DFT results

GaN, rhodium interstitial (Rh_{i}), charge 0, spin 1/2, about C1 symmetry, nucleus: Ga with 4 N at 1.85 to 1.95 Å, 3.52 Å from the atom with the most spin | r2SCAN on HSE06 geometries | nuclear quadrupole coupling constant (NQCC) of gallium-69: -16.0 MHz | N↑ − N↓ in the atom's Voronoi cell: 0.012 electrons
β-Ga2O3, carbon–magnesium complex (CO–MgGa), charge +2, spin 1/2, on the O site with 3 Ga at a mean 1.91 Å and the Ga site with 6 O at a mean 2.00 Å, about C1 symmetry, nucleus: Ga with 4 O at 1.79 to 1.94 Å, 2.67 Å from the atom with the most spin | DD-PBE0 on HSE06 geometries | nuclear quadrupole coupling constant (NQCC) of gallium-69: 38.4 MHz | N↑ − N↓ in the atom's Voronoi cell: 0.008 electrons